Calculated properties

TiNb, slab model of the (110) surface, ca. 14 Å thick, outermost niobium exchanged for zinc
functional: PBEsol
density of electronic states g(E) within roughly 0.2 eV on either side of the Fermi level: 1.548 states/eV per atom

(1 1 0)-oriented cubic MgLaCuZn surface (space group F4̄3m, no. 216), film thickness 12.2 Å
functional: LDA
density of electronic states g(E) within roughly 0.2 eV on either side of the Fermi level: 0.625 states/eV per atom

tetragonal VPdAu (space group I4mm, no. 107)
functional: HSEsol
density of electronic states g(E) within roughly 0.2 eV on either side of the Fermi level: 0.755 states/eV per atom
mean magnitude of the group velocity on the Fermi surface: 4.163 10⁵ m/s

(1 0 0)-oriented tetragonal TaVSi surface (space group P4/nmm, no. 129), film thickness 8.8 Å
functional: HSE06
density of electronic states g(E) within roughly 0.2 eV on either side of the Fermi level: 0.475 states/eV per atom

(1 1 0)-oriented tetragonal Zr₅MoRh₄ surface (space group P4/mmm, no. 123), film thickness 7.0 Å
functional: rMS-RPBEl
density of electronic states g(E) within roughly 0.2 eV on either side of the Fermi level: 0.818 states/eV per atom

(1 0 1)-oriented tetragonal Ca₅PdAg₄ surface (space group P4/mmm, no. 123), film thickness 14.1 Å
functional: r2SCAN+D3(BJ)
density of electronic states g(E) within roughly 0.2 eV on either side of the Fermi level: 0.533 states/eV per atom

Ce2Pd2Pb (space group P4/mbm), (100) surface, 3.9 Å film
functional: r2SCAN+SOC
density of electronic states g(E) within roughly 0.2 eV on either side of the Fermi level: 4.268 states/eV per atom

TmFe2Si2 (space group I4/mmm)
functional: HSE12
density of electronic states g(E) within roughly 0.2 eV on either side of the Fermi level: 0.184 states/eV per atom
spin polarization near the Fermi level: 5.04 %
maximum atom-resolved spin moment: 1.966 μB

(1 1 0)-oriented orthorhombic InGaAs₂ surface (space group Amm2, no. 38), film thickness 8.7 Å
functional: LDA
density of electronic states g(E) within roughly 0.2 eV on either side of the Fermi level: 0.293 states/eV per atom

(101̄0)-oriented hexagonal Sc₃Rh₂In₃ surface (space group P6̄2m, no. 189), film thickness 19.2 Å
functional: LDA
remark: doubtful
density of electronic states g(E) within roughly 0.2 eV on either side of the Fermi level: 0.621 states/eV per atom

HfTiMoCo (space group F-43m), (110) surface, 6.6 Å film
functional: LDA
density of electronic states g(E) within roughly 0.2 eV on either side of the Fermi level: 1.344 states/eV per atom

tetragonal Ta₅Mn₄Rh (space group P4/mmm, no. 123)
functional: HSE12s
density of electronic states g(E) within roughly 0.2 eV on either side of the Fermi level: 0.494 states/eV per atom

(1 0 0)-oriented tetragonal MgLaCu₂Al surface (space group I4̄m2, no. 119), film thickness 8.3 Å
functional: r²SCAN
remark: doubtful
density of electronic states g(E) within roughly 0.2 eV on either side of the Fermi level: 0.806 states/eV per atom

Mo2GaC, (10-10) film, about 8 Å thick, with In for the outermost Ga
functional: HSE06
density of electronic states g(E) within roughly 0.2 eV on either side of the Fermi level: 0.502 states/eV per atom

FeCo5Pd (space group R3m), (11-20) surface, 6.3 Å film
functional: r²SCAN
density of electronic states g(E) within roughly 0.2 eV on either side of the Fermi level: 0.820 states/eV per atom
spin polarization near the Fermi level: -67.47 %
maximum atom-resolved spin moment: 3.129 μB

La3Cu2Sn2 (space group Immm), (100) surface, 6.6 Å film
functional: r²SCAN
density of electronic states g(E) within roughly 0.2 eV on either side of the Fermi level: 0.926 states/eV per atom
maximum atom-resolved spin moment: 0.382 μB

tetragonal BiTeS₂O (space group P4/nmm, no. 129)
functional: HSE06
density of electronic states g(E) within roughly 0.2 eV on either side of the Fermi level: 0.138 states/eV per atom

rhombohedral Sc₂SiSe (space group R3̄m, no. 166)
functional: HSE12s
density of electronic states g(E) within roughly 0.2 eV on either side of the Fermi level: 0.148 states/eV per atom

(0 0 1)-oriented tetragonal YC₂ surface (space group I4/mmm, no. 139), film thickness 12.3 Å
functional: LDA
density of electronic states g(E) within roughly 0.2 eV on either side of the Fermi level: 0.298 states/eV per atom

(1 1 0)-oriented tetragonal HfPdCu surface (space group P4/mmm, no. 123), film thickness 9.5 Å
functional: r²SCAN
density of electronic states g(E) within roughly 0.2 eV on either side of the Fermi level: 0.501 states/eV per atom

(101̄0)-oriented rhombohedral BaPt₃ surface (space group R3̄m, no. 166), film thickness 5.2 Å
functional: HSE12s
density of electronic states g(E) within roughly 0.2 eV on either side of the Fermi level: 0.494 states/eV per atom

(0001)-oriented rhombohedral MgCu₂Zn₄ surface (space group R3̄m, no. 166), film thickness 12.4 Å
functional: LDA
density of electronic states g(E) within roughly 0.2 eV on either side of the Fermi level: 0.294 states/eV per atom

VW2GeSi5 (space group I4mm), (110) surface, 6.8 Å film
functional: r2SCAN+SOC
density of electronic states g(E) within roughly 0.2 eV on either side of the Fermi level: 0.672 states/eV per atom

LaPt2SnP (space group P4/nmm), (110) surface, 6.7 Å film
functional: PBEsol
remark: doubtful
density of electronic states g(E) within roughly 0.2 eV on either side of the Fermi level: 0.556 states/eV per atom